{"formula": "Al2NiFe", "sg": "P4/mmm, No. 123", "xc": "EAM (force field)", "volume per atom [A^3/atom]": 13.3}